Computed values

Calculations on SnS doped to 10^18.1 cm⁻³ with potassium, grown at 700 °C in 10^−4 bar of hydrogen with the anion chemical potential a fraction 1 of the way from the anion-poor to the anion-rich limit, and subsequently annealed at 350 °C with VASP (PBEsol with hybrid band edges) (remark: hydrogen from H2 or its compound with the anion, whichever gives it the lower chemical potential) yield a decimal logarithm of the hole number density per cubic centimetre of 19.87 and a base-10 logarithm of the compensating charge per cubic centimeter of 14.66. Calculations on a 4H-SiC crystal grown in hydrogen (10^−4 bar, 1600 °C, anion share 1) with Al incorporated at 10^19.05 cm⁻³ and then heat-treated at 1250 °C with HSE06 defect energies in mass action (remark: hydrogen from H2 or its compound with the anion, whichever gives it the lower chemical potential) yield a decimal logarithm of the hole number density per cubic centimetre of 17.87, a base-10 logarithm of the compensating charge per cubic centimeter of 14.54, a solid solubility as log10(atoms/cm³) of 19.47 and a supersaturation Δμ of -0.289 eV. Calculations on WS2, doped with 10^17 cm⁻³ Nb, grown at 900 °C with anion share 0.7 with our DFT code (r2SCAN) yield a decimal logarithm of the hole number density per cubic centimetre of 16.80, a solid solubility as log10(atoms/cm³) of 20.68 and a supersaturation Δμ of -1.49 eV. Calculations on niobium-doped WSe2 with a dopant concentration of 10^18.5 cm⁻³, grown at 1100 °C with anion share 0.7 and a hydrogen partial pressure of 10^−2.5 bar with our DFT code (r2SCAN) yield a decimal logarithm of the hole number density per cubic centimetre of 18.17, an acceptor ionisation energy of 0.0823 eV, a base-10 logarithm of the compensating charge per cubic centimeter of 13.91 and a supersaturation Δμ of -1.26 eV. With VASP (PBEsol with hybrid band edges), we obtain for Si-doped BAs (10^18.8 cm⁻³) grown at 1400 °C with an anion share of 0.5 a decimal logarithm of the hole number density per cubic centimetre of 18.80, an acceptor ionisation energy of 0.0461 eV, a base-10 logarithm of the compensating charge per cubic centimeter of 15.5, a solid solubility as log10(atoms/cm³) of 19.94 and a supersaturation Δμ of -0.687 eV. With our DFT code (r2SCAN), we obtain for ZnTe, doped with 10^17 cm⁻³ As and 10^17.4 cm⁻³ O, grown at 1000 °C with anion share 0.2 a decimal logarithm of the hole number density per cubic centimetre of 18.08, a base-10 logarithm of the compensating charge per cubic centimeter of 12.93 and a supersaturation Δμ of 0.349 eV. Calculations on SnSe, doped with 10^18.5 cm⁻³ K, grown at 700 °C with anion share 0.9 with our DFT code (r2SCAN) yield a decimal logarithm of the hole number density per cubic centimetre of 20.35, a base-10 logarithm of the compensating charge per cubic centimeter of 15.66 and a supersaturation Δμ of -0.221 eV. With our DFT code (r2SCAN), we obtain for SnS with 10% SnSe, doped with 10^18.55 cm⁻³ N, grown at 400 °C with anion share 1 and 10^−1.5 bar of hydrogen, annealed at 400 °C (remark: hydrogen from H2 or its compound with the anion, whichever gives it the lower chemical potential) a decimal logarithm of the hole number density per cubic centimetre of 19.80 and a base-10 logarithm of the compensating charge per cubic centimeter of 15.28. With our DFT code (r2SCAN), we obtain for Li-doped SnO (10^19.6 cm⁻³) grown at 680 °C with an anion share of 1 a decimal logarithm of the hole number density per cubic centimetre of 19.62 and a supersaturation Δμ of -0.191 eV. Calculations on GaP with 40% AlP, doped with 10^17.25 cm⁻³ Be, grown at 850 °C with anion share 0.45 and 10^−1 bar of hydrogen, annealed at 550 °C with VASP (PBEsol) yield a decimal logarithm of the hole number density per cubic centimetre of 17.21, an acceptor ionisation energy of 0.0561 eV and a supersaturation Δμ of -0.998 eV. Calculations on GaAs doped to 10^16.85 cm⁻³ with magnesium, grown at 580 °C in 10^−1 bar of hydrogen with the anion chemical potential a fraction 0.35 of the way from the anion-poor to the anion-rich limit, and subsequently annealed at 550 °C with VASP (PBEsol with hybrid band edges) yield a decimal logarithm of the hole number density per cubic centimetre of 16.84, an acceptor ionisation energy of 0.0203 eV and a supersaturation Δμ of -0.292 eV. With VASP (PBEsol), we obtain for boron-doped silicon grown at 1200 °C with a dopant concentration of 10^19.6 cm⁻³ a decimal logarithm of the hole number density per cubic centimetre of 19.60, an acceptor ionisation energy of 0.0263 eV and a supersaturation Δμ of -0.221 eV.